Calculated properties

Within HSE06, a Sn-for-In substitution (site 2 of 2) in Al1 As2 In3 P2 [Amm2] (1 in every 12 substituted) (remark: doubtful: it includes the strain energy of another functional's geometry) is found to have a substitutional energy of 1.48 eV. An O-for-N substitution in Ba2 Bi1 N1 Rh1 [P4/mmm] (1 in every 6 substituted) was studied in MACE-MPA-0 (machine-learned potential), where its substitutional energy equals -2.85 eV. Within LDA, a Sb-for-Te substitution in P2 Pd7 Sn1 Te2 [I4/mmm] (1 in every 4 substituted) (remark: doubtful: it includes the strain energy of another functional's geometry) is found to have a substitutional energy of 0.19 eV. A Ga-for-Hg substitution in Be1 Hg3 Te4 [P4̄3m] (1 in every 12 substituted) was studied in HSE06 (remark: doubtful: it includes the strain energy of another functional's geometry), where its substitutional energy equals 0.62 eV. Within PET-OMat-S (machine-learned potential), a Pd-for-Ga substitution in Ga2 S2 Te1 [I4₁md] (1 in every 12 substituted) is found to have a substitutional energy of 2.36 eV. An I-for-S substitution (5-fold site) in Cu1 In1 S3 Sr1 [Cmcm] (1 in every 18 substituted) was studied in PET-MAD-S 1.6+D3(BJ) (machine-learned potential), where its substitutional energy equals 0.80 eV. Within PBEsol, Se substituting for Te (site 4 of 4) in Cd5STe4 [Cm] (1 in 12) is found to have a substitutional energy of -0.34 eV. A La-for-Ba substitution in Ba2 O6 Ru1 Ti1 [I4/mmm] (1 in every 6 substituted) was studied in PBEsol, where its substitutional energy equals -1.64 eV. Within r²SCAN-L, an Ag-for-Pd substitution in Co1 Fe1 P2 Pd2 [P4̄m2] (1 in every 8 substituted) (remark: doubtful: it includes the strain energy of another functional's geometry) is found to have a substitutional energy of 0.92 eV. A Ba-for-Sr substitution in O4 Sn1 Sr2 [P4₂/ncm] (1 in every 8 substituted) was studied in r²SCAN+D3(BJ), where its substitutional energy equals 0.28 eV. A Sn-for-In substitution (site 3 of 4) in As1 In3 Sb2 [P4̄m2] (1 in every 12 substituted) was studied in HSE06 (remark: doubtful: it includes the strain energy of another functional's geometry), where its substitutional energy equals 1.01 eV. A Si-for-Al substitution in Al1 Pd2 [Pnma] (1 in every 8 substituted) was studied in PBEsol, where its substitutional energy equals 0.33 eV. A Mo-for-Al substitution (next to 8 Al and 4 Ti) in Al2 Ti1 [I4₁/amd] (1 in every 16 substituted) was studied in r²SCAN+rVV10, where its substitutional energy equals 0.70 eV. Within LDA, a Sr-for-Ba substitution (5-fold site) in Ba2 F1 O3 Y1 [P4/nmm] (1 in every 8 substituted) (remark: doubtful: it includes the strain energy of another functional's geometry) is found to have a substitutional energy of 0.07 eV. A Na-for-Si substitution (site 2 of 2) in Pd2 Si1 [P31m] (1 in every 9 substituted) was studied in HSE06, where its substitutional energy equals 1.98 eV. A Ga-for-Sn substitution (next to 4 Ge) in Ge2 Si3 Sn1 [Cm] (1 in every 6 substituted) was studied in PET-OMAD-S (machine-learned potential), where its substitutional energy equals -0.29 eV. Hf substituting for La in LaRu2AlO6 [Pmn21] (1 in 4) was studied in r²SCAN, where its substitutional energy equals -0.73 eV. Within PBEsol, a Cu-for-Ni substitution in In3 Ni2 [P3̄m1] (1 in every 12 substituted) is found to have a substitutional energy of 0.42 eV. Within PBEsol, a Mg-for-Hg substitution in cinnabar HgTe (1 in every 12 substituted) is found to have a substitutional energy of -1.17 eV. Within r²SCAN+D3(BJ), Cl substituting for S (next to 2 Sn and 1 Ti) in ZrTiSn2S8 [P2/m] (1 in 16) is found to have a substitutional energy of -1.01 eV. Within r²SCAN, a Te-for-Bi substitution in Bi1 Fr3 [Fm3̄m] (1 in every 8 substituted) is found to have a substitutional energy of -1.14 eV. A Sb-for-Sn substitution in O6 Sn1 Sr4 [R3̄c] (1 in every 4 substituted) was studied in MS-B86bl (remark: doubtful: it includes the strain energy of another functional's geometry), where its substitutional energy equals 1.72 eV. Within r²SCAN+SOC, Zr substituting for Bi in GeBi2Te4 [R-3m] (1 in 8) (remark: doubtful: it includes the strain energy of another functional's geometry) is found to have a substitutional energy of -2.02 eV. Within r²SCAN+rVV10, an Ag-for-Ni substitution in Ni1 Pt7 [Fm3̄m] (1 in every 4 substituted) is found to have a substitutional energy of 0.01 eV.